First-principles data

Within PBEsol+SOC, KY2FeO6 (space group R-3) is found to have a magnetic moment per atom of 0.30 μ_B/atom.